DFT-r2SCAN predicts that interstitial F in InGaZnO4 (space group P2/m) (with its cations ordered, net spin 1 μB at charge 0 and 0 μB at charge -1) (remark: such barriers missed their lab check, and real ones can be far lower) has a classical electron capture barrier at charge 0 from the configuration coordinate diagram of 0.00 eV.

HISS gives Re on Si's site in zinc-blende SiGe (space group F-43m) (an ordered alloy, net spin 2 μB at charge +1 and 1 μB at charge 0) (remark: such barriers missed their lab check, and real ones can be far lower) a classical thermal barrier for hole capture from the 1D configuration-coordinate model, starting charge state 0 of 0.13 eV and a Marcus barrier height for hole trapping at the defect with charge 0 of 0.10 eV.

DD-r2SCAN gives an oxygen-site vacancy complexed with an oxygen-site vacancy in ZnO (net magnetization 1 μB (q = +1), 0 μB (q = 0)) (remark: one charge is never the lowest (negative U); the pair isn't bound at some charges; from an extrapolated curve; such barriers missed their lab check, and real ones can be far lower) a classical electron capture barrier at charge +1 from the configuration coordinate diagram of 0.01 eV.

DD-r2SCAN predicts that Ru on Al's site in wurtzite AlN (space group P63mc) (net spin 2 μB at charge -1 and 3 μB at charge -2) (remark: the spin is unsure; a lower electronic state was found; the carrier changes its orbital on the way; such barriers missed their lab check, and real ones can be far lower) has a classical electron capture barrier at charge -1 from the configuration coordinate diagram of 0.25 eV and a Marcus barrier for electron capture in charge state -1 of 0.20 eV.

DD-r2SCAN predicts that Au on Si's site next to C on Si's site in diamond cubic Si (space group Fd-3m) (net spin 0 μB at charge +1 and 1 μB at charge 0) (remark: from an extrapolated curve; such barriers missed their lab check, and real ones can be far lower) has a classical electron capture barrier at charge +1 from the configuration coordinate diagram of 1.72 eV.

DD-r2SCAN gives Cr on Si's site in beta-Si3N4 (space group P63/m) (net spin 2 μB at charge 0 and 3 μB at charge -1) (remark: from an extrapolated curve; such barriers missed their lab check, and real ones can be far lower) a classical thermal barrier for hole capture from the 1D configuration-coordinate model, starting charge state -1 of 1.08 eV.

DFT-HSE06 predicts that carbon in an interstitial position in β-Ga2O3 (total spin moment of 1 μB in the +1 charge state and 0 μB in the 0 charge state, with a metastable structure in the +1 charge state) (remark: one charge is never the lowest (negative U); the host also self-traps holes; such barriers missed their lab check, and real ones can be far lower) has a classical thermal barrier for hole capture from the 1D configuration-coordinate model, starting charge state 0 of 0.69 eV and a Marcus barrier height for hole trapping at the defect with charge 0 of 0.49 eV.

DFT-HSE06 gives a phosphorus-for-oxygen substitution in m-HfO2 (O sublattice position coordinated by 4 Hf atoms, mean separation 2.20 Å, total spin magnetization 0 μB (charge state +5), 1 μB (charge state +4), metastable state of the +5 defect) (remark: it has rearranged away from the named sites; one charge is never the lowest (negative U); an unsure charge correction; the carrier moves to other atoms on the way, and a lower barrier may exist; one vibration describes it poorly; such barriers missed their lab check, and real ones can be far lower) a classical electron capture barrier at charge +5 from the configuration coordinate diagram of 0.93 eV and a Marcus barrier for electron capture in charge state +5 of 0.18 eV.

DD-r2SCAN predicts that hydrogen in an interstitial position complexed with an arsenic-for-silicon substitution in quartz (SiO2) (space group P3_221) (total spin moment of 1 μB in the -1 charge state and 0 μB in the -2 charge state, with a metastable structure in the -2 charge state) (remark: it has rearranged away from the named sites; one charge is never the lowest (negative U); the pair isn't bound at some charges; such barriers missed their lab check, and real ones can be far lower) has a classical electron capture barrier at charge -1 from the configuration coordinate diagram of 0.02 eV and a Marcus barrier for electron capture in charge state -1 of 0.01 eV.

DD-r2SCAN gives a chromium-for-indium substitution in bixbyite In2O3 (space group Ia-3) (In sublattice position coordinated by 6 O atoms, mean separation 2.18 Å, total spin magnetization 2 μB (charge state +1), 3 μB (charge state 0), metastable state of the +1 defect) (remark: such barriers missed their lab check, and real ones can be far lower) a classical electron capture barrier at charge +1 from the configuration coordinate diagram of 0.47 eV and a Marcus barrier for electron capture in charge state +1 of 0.51 eV.

DFT-HSE06 predicts that a phosphorus-for-oxygen substitution in MgO (net magnetization 0 μB (q = +3), 1 μB (q = +2)) (remark: it has rearranged away from the named sites; a lower electronic state was found; one charge is never the lowest (negative U); the carrier changes its orbital on the way; one vibration describes it poorly; from an extrapolated curve; such barriers missed their lab check, and real ones can be far lower) has a classical electron capture barrier at charge +3 from the configuration coordinate diagram of 0.26 eV.

DD-r2SCAN gives Pd on Si's site in 4H-SiC (space group P63mc) (on the hexagonal site of Si, net spin 2 μB at charge 0 and 3 μB at charge -1) (remark: from an extrapolated curve; such barriers missed their lab check, and real ones can be far lower) a classical thermal barrier for hole capture from the 1D configuration-coordinate model, starting charge state -1 of 1.75 eV.

DD-r2SCAN predicts that Sb on Al's site in alpha-Al2O3 (space group R-3c) (net spin 0 μB at charge 0 and 1 μB at charge -1) (remark: such barriers missed their lab check, and real ones can be far lower) has a classical electron capture barrier at charge 0 from the configuration coordinate diagram of 0.00 eV and a Marcus barrier for electron capture in charge state 0 of 0.01 eV.

DFT-r2SCAN gives manganese in an interstitial position in Ge (net magnetization 5 μB (q = +2), 4 μB (q = +1)) (remark: the carrier changes its orbital on the way; from an extrapolated curve; such barriers missed their lab check, and real ones can be far lower) a classical electron capture barrier at charge +2 from the configuration coordinate diagram of 0.18 eV, a Marcus barrier for electron capture in charge state +2 of 0.18 eV and a Marcus barrier height for hole trapping at the defect with charge +1 of 0.05 eV.

DFT-HSE06 gives a cobalt-for-zirconium substitution in m-ZrO2 (net magnetization 4 μB (q = +1), 5 μB (q = 0)) (remark: the same atoms are lower as another defect; the spin is unsure; from an extrapolated curve; such barriers missed their lab check, and real ones can be far lower) a classical electron capture barrier at charge +1 from the configuration coordinate diagram of 2.26 eV.

DFT-r2SCAN gives Pt on Ga's site in wurtzite GaN (space group P63mc) (net spin 2 μB at charge -1 and 1 μB at charge -2) (remark: the carrier changes its orbital on the way; one charge would lose its carrier to a band; such barriers missed their lab check, and real ones can be far lower) a classical electron capture barrier at charge -1 from the configuration coordinate diagram of 0.30 eV, a Marcus barrier for electron capture in charge state -1 of 0.28 eV and a Marcus barrier height for hole trapping at the defect with charge -2 of 1.16 eV.